At the r2SCAN level, Ac₂(CN₂)S₂ in C2/m, #12 (at a temperature of 300 K) shows a κ_L along a in a single 100 nm grain of 4.3 W/m-K, a b-axis κ_ph within one 100 nm crystallite of 3.9 W/m-K and an intragrain lattice thermal conductivity along c for a grain size of 100 nm of 3.8 W/m-K.

At the HSE06 level, hole carriers in TbPdAs in Pnma, #62 shows a thermoelectric power at 600 K and a carrier density of 1e+18 cm⁻³ of 0 μV/K, a thermoelectric power at 600 K and a carrier density of 1e+19 cm⁻³ of 22 μV/K and a thermoelectric power at 600 K and a carrier density of 1e+20 cm⁻³ of 67 μV/K.

According to HSE06 with spin–orbit coupling, hole carriers in Sr₂MgBiP in Cmc2₁, #36 has a peak thermoelectric power factor per relaxation time at room temperature of 2.9 ×10¹⁰ W/(m K² s), a peak thermoelectric power factor per relaxation time at 600 K of 10 ×10¹⁰ W/(m K² s) and a peak thermoelectric power factor per relaxation time at 900 K of 19 ×10¹⁰ W/(m K² s).

At the r²SCAN+U level, Rb₂MnO₃ in Cmcm, #63 (at a temperature of 300 K) shows a median group velocity of heat-carrying phonons along the direction of highest thermal conductivity of 3.6 km/s and a median phonon lifetime (heat-carrying modes, κ_max direction) of 0.72 ps.

At the r²SCAN+rVV10 level, AgCdGaTe3 in Cm (at 300 K) shows an a-axis lattice thermal conductivity of 1.5 W/m-K, a lattice thermal conductivity along the b axis of 2.0 W/m-K and a phonon thermal conductivity parallel to c of 1.6 W/m-K.

According to HSE06, Tm2Sn2O7 in Fd-3m has an ε_∞ of 3.82, a refractive index (RI) of 1.95, a Δn of 0.000, an optical reflectivity at photon energies below E_g of 0.104 and an electronic polarisability of 15.8 Å³ per formula unit.

According to r2SCAN, β-TeO₃ has a hole polaron binding energy (Fröhlich model) of 310 meV and an electron Fröhlich polaron binding energy of 101 meV.

At the r²SCAN+rVV10 level, Rb₂K₂BeAs₂ in R3̄m, #166 shows a √⟨u²⟩ per Cartesian component for Rb at 298 K of 0.177 Å, a √⟨u²⟩ per Cartesian component for K at 298 K of 0.194 Å, a √⟨u²⟩ per Cartesian component for Be at 298 K of 0.146 Å and a √⟨u²⟩ per Cartesian component for As at 298 K of 0.166 Å.